{"compound": "Ba2TiSnO6", "space_group": "P4/mmm", "system": "+1.2% biaxial strain in the (001) plane", "method": "DFT (PBEsol)", "calculated E_g^dir [eV]": 2.056}
{"compound": "ZrSSe", "system": "isolated sheet", "method": "DFT (PBEsol)", "formation enthalpy [eV per atom]": -1.45}
{"compound": "NbPtS4", "system": "isolated sheet, +2.4% in-plane biaxial strain", "method": "DFT (PBE)", "average nearest-neighbor distance ⟨d_NN⟩ [Å]": 2.445, "thickness between the outermost atoms [Å]": 2.756, "distance from niobium to the closest atom in its first coordination shell [Å]": 2.474, "distance from niobium to the furthest atom in its first coordination sphere [Å]": 2.513}
{"compound": "rhombohedral Ca2SiCO6", "space_group": "No. 155", "method": "HSE06@PBE", "calculated E_g^dir [eV]": 5.827}
{"compound": "Cd5S3Se2", "space_group": "R3m", "system": "+1% biaxial strain in the (0001) plane", "method": "r2SCAN meta-GGA", "remark": "without LO-TO splitting", "ω_max(Γ) [cm^-1]": 287}
{"compound": "orthorhombic KScTi2O6", "space_group": "No. 38", "system": "under 10 GPa", "method": "r2SCAN meta-GGA", "volume [Å³/atom]": 11.1}
{"compound": "tetragonal Ba3ZrTi2O9", "space_group": "No. 123", "method": "MACE-MPA-0 (machine-learned potential)", "volume [Å³/atom]": 13.9}
{"compound": "tetragonal In2PAs", "space_group": "No. 115", "system": "under uniaxial strain of -1% in the [001] direction", "method": "SevenNet-l3i5+D3(BJ) (machine-learned potential)", "remark": "without LO-TO splitting", "ω_max(Γ) [cm^-1]": 321}
{"compound": "In4P3As", "space_group": "P-4m2", "method": "r2SCAN meta-GGA", "minimum optical phonon frequency ω_min at the Γ point (imaginary modes negative) [cm^-1]": 53.15}
{"compound": "tetragonal Ga4AlP5", "space_group": "No. 82", "method": "DFT (PBEsol)", "m_h* (harmonic average over directions) [m0]": 0.236}
{"compound": "V2MoS6", "system": "isolated sheet", "method": "DFT (PBEsol)", "average nearest-neighbor distance ⟨d_NN⟩ [Å]": 2.327, "thickness between the outermost atoms [Å]": 3.118, "a-axis lattice constant [Å]": 3.126, "cell parameter along the b axis [Å]": 16.23, "avg. NN distance at the V site (6 neighbors) [Å]": 2.328}
{"compound": "orthorhombic RuAg", "space_group": "No. 65", "system": "under 3 GPa", "method": "DFT (PBEsol)", "remark": "doubtful", "net magnetic moment μ [Bohr magnetons per atom]": 0.24}
{"compound": "rhombohedral CdZnTe2", "space_group": "No. 160", "system": "biaxial ε_∥ = -0.75%, (0001) plane", "method": "AM05", "energy relative to the unstrained structure [meV/atom]": 1.382, "average in-plane stress (σ_xx + σ_yy)/2 (tensile > 0) [GPa]": -0.593}
{"compound": "C2Si3", "space_group": "Cm", "system": "-3.6% uniaxial strain along [100], other dimensions held", "method": "DFT (PBEsol)", "average nearest-neighbor distance ⟨d_NN⟩ [Å]": 1.808, "distance from carbon to the closest atom in its first coordination shell [Å]": 1.548, "distance from carbon to the furthest atom in its first coordination sphere [Å]": 1.913}
{"compound": "rhombohedral ZrSi5C4Ge2", "space_group": "No. 146", "method": "DFT-LDA", "m_h* (harmonic average over directions) [m0]": 0.457}
{"compound": "BaZrSe3", "space_group": "Pnma", "method": "DFT (PBEsol)", "formation enthalpy [eV per atom]": -1.69}